HSE06 predicts that tetragonal Co4PtAl5 in P4/mmm (applied [110]–[001] shear of +2.25%) has a N(E) within ~0.2 eV of E_F of 0.129 states/eV per atom, a strain energy E_s of 2.258 meV/atom and a shear stress component of 2.777 GPa.
r2SCAN gives monoclinic Ba2Ag5BiS6 in C2/m an average distance from S to its 5 nearest neighbors of 2.794 angstrom.
PET-OMAD-S (machine-learned potential) gives cubic Ta3Te in Pm-3n a G_H of 90.36 GPa, a modulus of elasticity (Hill average) of 233.2 GPa, a C11 of 334.8 GPa, a C12 of 110.6 GPa, a C44 of 78.22 GPa and a Poisson's ratio (Hill) of 0.290.
PBEsol predicts that monoclinic Cu2NiSiO4 in P2/m (+1.6% strain applied along the [001] axis) has a maximum spin magnetic moment on a single atom of 1.511 μB, a strain energy E_s of 2.192 meV/atom and an applied uniaxial stress (σ > 0 for tension) of 4.478 GPa.
PET-OMat-S (machine-learned potential) predicts that hexagonal CdAg3 in P-6m2 has a formation energy per atom of -0.02 eV atom⁻¹.
WC gives trigonal LiSrZnF6 in P312 ((0001) in-plane biaxial strain of -0.75%) (remark: without LO-TO splitting) a highest optical phonon frequency at Γ of 442 1/cm.
r2SCAN gives monoclinic ordered HgS0.25Te0.75 in C2/m (at the lattice parameters of Sn4STe3) a calculated energy band gap of 0.00 eV.
PBEsol gives cubic MgScPtRh in F-43m a mean magnitude of the group velocity on the Fermi surface of 4.101 10⁵ m/s, a G_H of 40.21 GPa, a modulus of elasticity (Hill average) of 110.5 GPa, a C11 of 165.5 GPa, a C12 of 135.7 GPa and a C44 of 76.00 GPa.
AM05 gives GaIn4P2As3 in I-4m2 (remark: doubtful: the gap is so narrow that the bands may be crossed or inverted) a calculated minimum vertical band gap of 0.060 eV.
CAM-B3LYP predicts that trigonal Al3NPAs in P3m1 (-1% strain applied along the [1-100] axis) has a calculated minimum vertical band gap of 2.889 eV, a strain energy E_s of 0.899 meV/atom and an applied uniaxial stress (σ > 0 for tension) of -1.563 GPa.
revTPSS gives cubic CaAgAl4 in F-43m (remark: doubtful) a N(E) within ~0.2 eV of E_F of 0.676 states/eV per atom.
HSE06 predicts that hexagonal PtNi5 in P-6m2 (remark: doubtful: the cell isn't fully relaxed) has a volume of 12.4 Å³ per atom.